{"compound": "ordered HfGa0.5Al1.5", "space_group": "R-3m, #166", "method": "r2SCAN", "avg. Bader charge (Hf) [e]": 0.88, "avg. Bader charge (Ga) [e]": -1.85, "avg. Bader charge (Al) [e]": 0.03}
{"compound": "C10H10Cl2", "space_group": "P21", "method": "r2SCAN+rVV10", "rigidity modulus [GPa]": 5.8, "Young's modulus E [GPa]": 15.1, "Poisson ratio": 0.30, "density [g/cm3]": 1.54, "bulk modulus [GPa]": 12.4, "universal anisotropy factor A_U": 1.3}